Simulation summary

When gaseous AuCl(C2H4) (name: chloro(ethylene)gold) is calculated with binary-encounter-Bethe (BEB) theory on Hartree-Fock orbitals with an ωB97M-V threshold (remark: not checked against measurements; Hartree-Fock's electronic state may differ from DFT's), the peak electron-impact TICS is 14.0 Å² and the electron energy at the ionization cross section maximum is 74 eV.

We ran binary-encounter-Bethe (BEB) theory on Hartree-Fock orbitals with an ωB97M-V threshold on gaseous Al(SiMe3)Cl2 (name: dichloro(trimethylsilyl)aluminium) (remark: not checked against measurements) and found that its peak electron-impact TICS is 20.6 Å² and its electron energy at the ionization cross section maximum is 68 eV.

We ran binary-encounter-Bethe (BEB) theory on Hartree-Fock orbitals with an ωB97M-V threshold on gaseous Te2 (name: ditellurium) (remark: not checked against measurements; its ionization threshold is unsure) and found that its peak electron-impact TICS is 11.8 Å² and its electron energy at the ionization cross section maximum is 46 eV.

When gaseous InH2Me (name: dihydrido(methyl)indium) is calculated with binary-encounter-Bethe (BEB) theory on Hartree-Fock orbitals with an ωB97M-V threshold (remark: not checked against measurements), the peak electron-impact TICS is 8.04 Å² and the electron energy at the ionization cross section maximum is 72 eV.

When gaseous HfCl2 (name: hafnium dichloride) is calculated with binary-encounter-Bethe (BEB) theory on Hartree-Fock orbitals with an ωB97M-V threshold (remark: not checked against measurements; Hartree-Fock's electronic state may differ from DFT's), the peak electron-impact TICS is 11.0 Å² and the electron energy at the ionization cross section maximum is 65 eV.

When gaseous AlO(OH) (name: hydroxooxoaluminium) is calculated with binary-encounter-Bethe (BEB) theory on Hartree-Fock orbitals with an ωB97M-V threshold (remark: not checked against measurements), the peak electron-impact TICS is 6.43 Å² and the electron energy at the ionization cross section maximum is 80 eV.

We ran binary-encounter-Bethe (BEB) theory on Hartree-Fock orbitals with an ωB97M-V threshold on gaseous MgCl(OiPr) (name: chloro(isopropoxo)magnesium) (remark: not checked against measurements) and found that its peak electron-impact TICS is 15.5 Å² and its electron energy at the ionization cross section maximum is 73 eV.

When gaseous WO3 (name: tungsten trioxide) is calculated with binary-encounter-Bethe (BEB) theory on Hartree-Fock orbitals with an ωB97M-V threshold (remark: not checked against measurements; Hartree-Fock's electronic state may differ from DFT's), the peak electron-impact TICS is 8.40 Å² and the electron energy at the ionization cross section maximum is 92 eV.

When gaseous Ir(dmae) (name: (2-dimethylaminoethoxo)iridium) is calculated with binary-encounter-Bethe (BEB) theory on Hartree-Fock orbitals with an ωB97M-V threshold (remark: not checked against measurements; Hartree-Fock's electronic state may differ from DFT's), the peak electron-impact TICS is 22.2 Å² and the electron energy at the ionization cross section maximum is 74 eV.

We ran binary-encounter-Bethe (BEB) theory on Hartree-Fock orbitals with an ωB97M-V threshold on gaseous TaFCl4 (name: tetrachlorofluorotantalum) (remark: not checked against measurements; Hartree-Fock's electronic state may differ from DFT's) and found that its peak electron-impact TICS is 15.8 Å² and its electron energy at the ionization cross section maximum is 78 eV.

We ran binary-encounter-Bethe (BEB) theory on Hartree-Fock orbitals with an ωB97M-V threshold on gaseous Au(CNMe) (name: (methyl isocyanide)gold) (remark: not checked against measurements; Hartree-Fock's electronic state may differ from DFT's) and found that its peak electron-impact TICS is 12.4 Å² and its electron energy at the ionization cross section maximum is 75 eV.

We ran binary-encounter-Bethe (BEB) theory on Hartree-Fock orbitals with an ωB97M-V threshold on gaseous CoCl2(OMe2) (name: dichloro(dimethyl ether)cobalt) (remark: not checked against measurements; Hartree-Fock's electronic state may differ from DFT's) and found that its peak electron-impact TICS is 15.8 Å² and its electron energy at the ionization cross section maximum is 80 eV.